{"formula": "Br-modified Si(100) (5.1 Br atoms/nm² added to the clean p(2×2) buckled-dimer surface)", "case": "recoil ejection of SiBr from the surface, T = 0 K, supercell area 1.18 nm², outward normal recoil of the whole SiBr species, with its Si atom 2.10 Å deeper than the topmost atom and 3 Si–Si bonds to the surface", "xc": "r2SCAN", "remark": "on a coarse k-mesh that may miss the band edges", "calculated slab E_g before the momentum kick [eV]": 1.06}
{"formula": "bare rutile SnO2(110)", "case": "recoil ejection of Sn from the surface, 1.29 nm² slab at 0 K, Sn launched along the outward normal from 1.59 Å below the top atom, 5 bonds to substrate O", "xc": "r2SCAN", "remark": "on a coarse k-mesh that may miss the band edges", "calculated slab E_g before the momentum kick [eV]": 1.42}
{"formula": "ZnO (0001)", "sg": "P63mc, #186", "case": "wurtzite, slab of 20.9 Å, non-planar stepped cut, lateral cell 6.48 Å by 6.48 Å at an angle of 60°", "xc": "r2SCAN", "remark": "may depend on the slab's thickness; on a k-mesh that may miss the band edges", "calculated band gap E_g of the slab (surface states included) [eV]": 0.12}